crystal, space group, functional, remark, result
trigonal TiSn3S4Se4, P3m1, LDA, doubtful: the gap is so narrow that the bands may be crossed or inverted, computed minimum direct energy gap 0.256 eV
tetragonal rutile SnO2, -, PBE, -, hole conductivity effective mass (directional harmonic mean) 1.478 mₑ